{"compound": "HfO2", "space_group": "Pca21", "system": "(100) surface, 7.9 Å film", "method": "r2SCAN", "electron affinity (EA) [eV]": 2.9, "observed": "HfO2 (phase not stated): electron affinity = 2.7 eV"}
{"compound": "Ge2RhVTe6", "system": "freestanding sheet", "method": "PBE", "theoretical Eg [eV]": 0.0}
{"compound": "magnesium oxide (MgO)", "system": "film, in (10-10) orientation,, about 12 Å thick, with Zn for the outermost Mg", "method": "HSE06+D4", "theoretical Eg [eV]": 3.7}
{"compound": "ThCr2Si2-type LaPd2As2", "method": "RPBE", "theoretical Eg [eV]": 0.0, "observed": "band gap = 0 eV (ThCr2Si2 type, collapsed tetragonal, a metal, no gap)"}
{"compound": "Ga4Se3S", "space_group": "P3m1, No. 156", "system": "germanium dopant on a gallium site (Ge(Ga)) (site 1 of 4), 1 in 16", "method": "PBE+D3(BJ)", "remark": "doubtful: the moment doesn't fit the electron count, so bands are partly filled on this k-mesh", "net magnetic moment of the simulation cell (spin only) [Bohr magnetons]": 0.673, "maximum site-projected spin moment [Bohr magnetons]": 0.076}
{"compound": "Pt2Ni3Cu", "system": "film, in (001) orientation,, about 12 Å thick ({101} on the underlying tetragonal axes), with Ir for the outermost Ni", "method": "PBEsol", "N(E) within ~0.2 eV of EF [states/eV per atom]": 1.445, "spin polarization near EF [%]": -14.95, "maximum site-projected spin moment [Bohr magnetons]": 0.424}
{"compound": "NaBiAsBr", "space_group": "R3m, No. 160", "method": "SevenNet-0+D3(BJ) (machine-learned potential)", "G_VRH [GPa]": 10.96, "Young's modulus E in the Hill approximation [GPa]": 29.17, "elastic modulus C11 [GPa]": 48.16, "elastic modulus C12 [GPa]": 20.91, "elastic modulus C13 [GPa]": 19.89, "elastic modulus C33 [GPa]": 41.13}
{"compound": "MnFePdSi", "space_group": "F-43m", "system": "(110) surface, 8.2 Å film", "method": "r2SCAN", "N(E) within ~0.2 eV of EF [states/eV per atom]": 0.556, "spin polarization near EF [%]": -0.31, "maximum site-projected spin moment [Bohr magnetons]": 3.866}
{"compound": "diamond-cubic Ge", "space_group": "Fd-3m", "method": "PBE", "unit cell dimension a [Å]": 5.768, "observed": "a = 5.65 Å (single crystal, 300 K)"}
{"compound": "famatinite-type Cu3AsSe4", "method": "PBEsol", "N(E) within ~0.4 eV of EF [states/eV per atom]": 0.477}
{"compound": "ZrSi2N4", "space_group": "P2_1/m, No. 11", "method": "PET-MAD-S 1.6+D3(BJ) (machine-learned potential)", "enthalpy of formation [eV/atom]": -1.3}
{"compound": "GaAl4Sb5", "space_group": "R3m, No. 160", "system": "(11-20)-oriented surface, 8.8 Å film", "method": "LDA", "E_vac − E_VBM [eV]": 4.9}
{"compound": "Mg2AlIn", "space_group": "P2/m, No. 10", "system": "neutral native aluminum interstitial (Al(i)), 32-atom cell, from the pure elements", "method": "PBE", "remark": "doubtful: it includes the strain energy of another functional's geometry", "formation energy E_f [eV]": 1.2}
{"compound": "GeSi7", "space_group": "R3m", "system": "As substituting for Ge, under +1% of biaxial strain in the (0001) plane ({111} on the underlying cubic axes), 1 in 4", "method": "PBE", "remark": "doubtful: it includes the strain energy of another functional's geometry", "energy of substitution [eV]": 0.4}
{"compound": "KO3Br", "space_group": "R3m, No. 160", "system": "(11-20)-oriented surface, 14.8 Å film", "method": "PBEsol+D3", "electron affinity (EA) [eV]": 2.5}
{"compound": "Ga2LaYO6", "space_group": "R32, No. 155", "method": "LAK", "theoretical Eg [eV]": 5.0}